Simulation summary

Formula & Space group & System & Functional & Remark & Result \\
\hline
polar orthorhombic (Pca21) Hf0.5Zr0.5O2 with Al on 6.25% of the cation sites and H on 3.12% of the anion sites & - & stress-free, one quasi-random Hf15Zr15Al2O62H2 cell & PBEsol & - & average clamped static dielectric constant 24.5; static dielectric constant along the long a axis at fixed strain 20.7; b-axis static k value at fixed strain 26.4; static dielectric constant along the polar c axis at fixed strain 26.5 \\
surface reaction SiI$_{2}$OH(a) → SiIOH(a) + I(a) on the Si termination of hexagonal MoSi$_{2}$(10$\bar{1}$1) & - & - & RPBE//rev-vdW-DF2 & the barrier may be too low, as DFT didn't follow the whole path & E$_{a}$ from the adsorbed reactant 0.13 eV \\
ferroelectric lithium metaniobate & R3c, #161 & Sn atom occupying a Nb lattice site (SnNb) & HSE06 & the host's gap is unsure; not checked against measurements & ε(+/-) − E$_{v}$ 1.28 eV; E$_{c}$ − ε(+/-) 3.85 eV \\
hexagonal lanthanum sesquioxide & - & Cr atom occupying a La lattice site (CrLa), total magnetic moment 1 μB for q = +4 and 0 μB for q = +3 & DD-r2SCAN & an unsure charge correction; such values missed their lab check & PL FWHM (0 K, electron capture, initial charge +4) 0.46 eV \\